Computed values

## gaseous SiHClBrI, name: bromochloroiodosilane
ωB97M-V//ωB97X-D3(BJ) results
ΔE for cation relaxation from the neutral equilibrium structure: -0.40 eV